Simulation summary

| crystal | system | functional | remark | transition-state destabilisation relative to the clean surface, both energies referenced to the gas (positive = less stable) [eV] |
|---|---|---|---|---|
| reaction Ru(acac)2(CO)2* → Ru(CH3C(O)CHC(CH2)O)(acac)(CO)2* + H* on Ru(0001) precovered with 15.7 Si per nm² | 1.59 nm² cell, acac: acetylacetonate | optB88-vdW//rev-vdW-DF2 | the same calculation in rev-vdW-DF2 missed its lab check on clean surfaces' barriers; the search may have missed a lower arrangement of the layer; the barrier may be too low, as DFT didn't follow the whole path; it binds differently on the clean surface; the clean surface's cell may differ in width | 2.26 |